Calculated properties

[r2SCAN+rVV10] bare α-quartz SiO2(0001), closed by siloxane bridges, band of the Si-O stretch of O bonded to Hf and Si (mixed with the Hf-O stretch of O bonded to Hf and Si; one mode per cell) at the reacting site after the step Hf(NEtMe)4 → Hf(NEtMe)3* + NEtMe*, 1.4 nm² cell (remark: such values missed their lab check in r2SCAN+rVV10; the product may have lower forms): harmonic wavenumber = 924 cm-1, harmonic wavenumber with D in place of H = 925 cm-1
[r2SCAN+rVV10] Mo(110) (clean), band of the bend of CH bonded to two C and Co (mixed with the C-C stretch of CH bonded to two C and Co; the 3rd highest in wavenumber of 6 such; 2 modes per cell) at the reacting site after the step CoCp(CO)2 → Co(C5H5)(CO)* + CO*, 1.1 nm² cell (remark: such values missed their lab check in r2SCAN+rVV10; the product may have lower forms): harmonic wavenumber (intensity-weighted mean) = 1062 cm-1
[PBEsol] Ru(0001) (clean), band of the C-C stretch of CH3 bonded to C (2 modes per cell) at the reacting site before the step ZnEt* → Zn* + Et* (earlier: ZnEt2 dissociates at its bond to Et), 1.0 nm² cell (remark: such values missed their lab check in r2SCAN+rVV10): harmonic wavenumber (intensity-weighted mean) = 999 cm-1
[HSE06 at r2SCAN's lattice] Hf1 O2 (space group Pca2₁, No. 29), defect pair of a Sr atom occupying a Hf lattice site and H at an interstitial site (Sr_Hf–Hᵢ), charge -1, C1 symmetry, local vibrational mode: the highest of 3, mainly a stretch of O-H (remark: the structure may be metastable in r2SCAN): harmonic wavenumber = 3664 cm-1